orthorhombic Co5Ni3Si2Ge2 (Pmm2) by PET-OMat-S (machine-learned potential) → ΔHf -0.29 eV per atom
monoclinic ordered CdS0.5Te0.5 (Cm) by DFT (LDA) (remark: doubtful: it includes the strain energy of another functional's geometry) → ΔHf -0.45 eV per atom
orthorhombic Cs4Ge3S3 (Fmm2) by optB88-vdW (remark: doubtful: it includes the strain energy of another functional's geometry) → ΔHf -0.72 eV per atom
MoNbN2 (P4/mmm) by DFT (PBEsol) → ΔHf -0.73 eV per atom
InGa5N5Sb (P3m1) by MACE-MPA-0 (machine-learned potential) → ΔHf -0.23 eV per atom
trigonal NiCu2Al3 (P-3m1) by DFT (r2SCAN) (remark: doubtful: it includes the strain energy of another functional's geometry) → ΔHf -0.38 eV per atom
RbI, isolated sheet by MACE-MPA-0 (machine-learned potential) → ΔHf -1.58 eV per atom
Ge2BiGaTe5 (P3m1) by rev-vdW-DF2 → ΔHf -0.14 eV per atom
trigonal ordered CdS0.5Se0.25Te0.25 (P3m1) by DFT (PBEsol) → ΔHf -0.53 eV per atom
V3SSe2Te3, isolated sheet by rev-vdW-DF2 → ΔHf -0.53 eV per atom
monoclinic ordered In0.75Al0.25Sb0.5As0.5 (C2) by DFT (PBEsol) → ΔHf -0.16 eV per atom
monoclinic Pt3Se2Te4 (C2/m), ordered C2/m structure with 44% unlike-atom pairs by MACE-MPA-0 (machine-learned potential) (remark: doubtful: it includes the strain energy of another functional's geometry) → ΔHf -0.40 eV per atom
TaMoS2Se2 (P3m1) by DFT (PBE) (remark: doubtful: it includes the strain energy of another functional's geometry) → ΔHf -0.84 eV per atom
hexagonal MnAs (P6_3/mmc), initial symmetry P63/mmc by optB88-vdW → ΔHf -0.21 eV per atom [expt.: formation enthalpy = -57.3 kJ/mol (kaneite, single crystal, 298.15 K)]
MoRh (R-3m) by PET-OMat-S (machine-learned potential) → ΔHf -0.04 eV per atom
tetragonal CuCl (P4_2/ncm) by PBE+D3(BJ) → ΔHf -0.39 eV per atom [expt.: CuCl (F-43m): formation enthalpy = -137.2 kJ/mol, or -0.711 eV/atom]
hexagonal LaNi2Si3 (P6/mmm) by PET-OMat-S (machine-learned potential) → ΔHf -0.60 eV per atom
monoclinic Ir2Al9 (P2_1/c) by r2SCAN+rVV10 (remark: doubtful: it includes the strain energy of another functional's geometry) → ΔHf -0.53 eV per atom
TaNbSiGe (Pmm2) by DFT (PBE) → ΔHf -0.24 eV per atom
monoclinic ordered MgS0.8Se0.2 (Cm) by PET-OMat-S (machine-learned potential) → ΔHf -1.38 eV per atom
trigonal Zn2In2S5 (P-3m1) by DFT (LDA) → ΔHf -0.63 eV per atom
trigonal ordered InCl0.25I0.75 (P3m1) by MACE-MPA-0+D3(BJ) (machine-learned potential) → ΔHf -0.66 eV per atom
CaFe4Sb12 skutterudite by SevenNet-0 (machine-learned potential) → ΔHf -0.21 eV per atom
HfV2C3 (C2/m) by SevenNet-l3i5 (machine-learned potential) → ΔHf -0.55 eV per atom